DFT results

According to r2SCAN, an antimony substitutional on tungsten in tungsten nitride (WN) (Pm-3m, #221) has a Bader charge on Sb of 1.28 e, a μ(Sb) of 0 μB, an Ω_rel of 5.1 Å³ and a d_min(Sb-N) of 2.19 angstrom. According to r2SCAN, Sb on Ag's site in Ag (Fm-3m) has a Bader charge on Sb of 0.05 e, a μ(Sb) of 0 μB, an Ω_rel of 7.9 Å³ and a d_min(Sb-Ag) of 2.96 angstrom. According to r2SCAN, vacancy-assisted antimony migration in niobium nitride (NbN) (P-6m2, #187) (on N's site, paired with a vacancy of N) (remark: a structure wasn't relaxed in its final electronic state) has a net atomic charge of Sb from Bader analysis, lowest-energy state of -0.72 e, a magnetic moment of Sb in the lowest-energy state of 0 μB, a defect-induced volume change upon relaxation, lowest-energy state of 22.3 Å³, a shortest Sb–Nb interatomic distance in the most stable configuration of 2.45 angstrom and a shortest Sb–N interatomic distance in the most stable configuration of 3.02 angstrom. According to r2SCAN, an added Sb atom in titanium silicide (TiSi2) (Fddd, #70) (having taken the site of one Si, which it pushed off) has a Bader charge on Sb of -0.55 e, a μ(Sb) of 0 μB, an Ω_rel of 26.9 Å³, a d_min(Sb-Ti) of 2.65 angstrom and a d_min(Sb-Si) of 2.67 angstrom. At the r2SCAN level, an excess Sb atom in non-crystalline NbN (relaxed from the largest voids, mean over sites) (remark: a learned potential made the glass) shows a Sb Bader charge in the transition state for the lowest-barrier migration hop of -0.37 e, a Bader atomic volume of Sb at the saddle point of the lowest-barrier jump of 23.8 Å³, a m_Sb at the transition state (TS) of the lowest-barrier hop of 0 μB and a distance from Sb to its nearest atom at the easiest hop's saddle of 2.44 angstrom. According to r²SCAN on r²SCAN+rVV10 geometries, a Sb atom (in H2Sb; bonded to 2 H, and to 3 Cu of the surface) of reacted SbH3 (split into H2Sb (on Cu) and H (on Cu)) on clean Cu(111) surface (coverage 1.14 per nm²) (remark: other products may be lower) has a Bader atomic charge q(Sb) in the electronic ground state of 0.54 e, a Bader atomic charge q(Sb) in the core-hole final state, hole charge counted of 0.34 e and a ΔN_Bader of the adsorbate (core-hole state minus ground state, overestimates charge transfer) of 0.98. According to r2SCAN, migration of the antimony interstitial in hafnium carbide (HfC) (Fm-3m, #225) has a Bader charge on Sb at the saddle point of 0.65 e, a transition-state antimony magnetic moment of 0 μB, a V_rel (saddle point) of 32.2 Å³, a minimum Sb-C distance at the transition state of 1.99 angstrom and a minimum Sb-Hf distance at the transition state of 2.37 angstrom. According to r2SCAN, an antimony substitutional on nitrogen in tantalum nitride (Ta2N) (P-31m, #162) (the lowest of the inequivalent sites) has a Bader charge on Sb of -1.14 e, a μ(Sb) of 0 μB, an Ω_rel of 26.1 Å³, a d_min(Sb-Ta) of 2.53 angstrom and a d_min(Sb-N) of 3.15 angstrom. At the r²SCAN on r²SCAN+rVV10 geometries level, a Sb atom (in C4H12N2Sb; bonded to 2 N, and to O of the surface) of the adsorbed product of the step O-H* + Sb(NMe2)3 → O-Sb(NMe2)2* + HNMe2 on surface-hydroxylated m-HfO2(-111) (2.3 OH_t and 2.3 OH_br per nm²) (coverage 0.76 per nm²) (remark: the product may have lower forms; less sure, as electrons probably drifted into a level that the hole pulls down) shows a Bader atomic charge q(Sb) in the core-hole final state, hole charge counted of 1.90 e and a ΔN_Bader of the adsorbate (core-hole state minus ground state, overestimates charge transfer) of 0.32.